According to DFT (r2SCAN), CaMg8Al4 (space group I4/mmm) has an ε″ (interband, 3 eV) of 6.9 and an ε″ (interband, 5 eV) of 1.8.
At the DFT (r2SCAN) level, tetragonal Zn4PtLa5 (space group P4/mmm) shows an elastic shear modulus of 22.4 GPa, a Young's modulus of 59.2 GPa, a Poisson's ratio of 0.32, a ρ of 7.33 g/cm^3, a B of 54.9 GPa and a universal anisotropy of 0.19.
According to r²SCAN+rVV10, tetragonal CoLaB (space group P4/nmm) has a Bader volume averaged over La sites of 29.4 Å³, a Bader volume averaged over Co sites of 11.0 Å³ and a Bader volume averaged over B sites of 12.9 Å³.
According to DFT (r2SCAN), tetragonal PdTaZr2 (space group P4/mmm) has a minimum Zr–Pd interatomic distance of 2.92 Å and a minimum Zr–Ta interatomic distance of 2.95 Å.
According to DFT (r2SCAN), trigonal Bi2PmLi3 (space group P-3m1) has an absorption cross section per particle volume (C_abs/V) for a small sphere immersed in water, 400 to 700 nm of 11 μm²/μm³ and an absorption cross section per particle volume (C_abs/V) for a small sphere immersed in water, 700 to 1350 nm of 2.5 μm²/μm³.
According to DFT (r2SCAN), rhombohedral AuPdRh2Sc4 (space group R-3m) has an unscreened Drude plasma energy of 5.99 eV, a lowest plasmon energy of 11.89 eV, a plasmonic quality factor −ε1/ε2 at 633 nm of 0.71, an opaque-surface solar absorptance α_sol of 38 %, a T_lum (film thickness 10 nm) of 54 % and a hyperbolic window width of 0.00 eV.
At the r²SCAN+rVV10 level, monoclinic NpRb2SbTe4 (space group P2/m) shows a Rb 4p orbital occupancy per atom of 6.0, an occupied Rb 4p band center relative to the valence band maximum of -11.54 eV, a Np 6d orbital occupancy per atom of 1.9, a Np 5f orbital occupancy per atom of 4.2, an occupied Np 5f band center relative to the valence band maximum of -0.36 eV and a Sb 5s orbital occupancy per atom of 2.0.
At the DFT (r2SCAN) level, tetragonal ScAg5F8 (space group I-4) shows a formation enthalpy of -2.04 eV/atom.